{"compound": "Y2ZrRh3", "space_group": "P-3m1", "method": "r2SCAN", "volume [Å³/atom]": 19.2}
{"compound": "Cl1 O2 Sb1 Sr1", "space_group": "No. 11", "method": "HSE06", "volume [Å³/atom]": 21.6}
{"compound": "Ga1 Ge1 Se1", "space_group": "No. 166", "method": "PET-OMat-S+D3(BJ) (machine-learned potential)", "volume [Å³/atom]": 24.3}
{"compound": "intermetallic Zr₅W", "space_group": "No. 2", "method": "PBEsol", "volume [Å³/atom]": 20.9}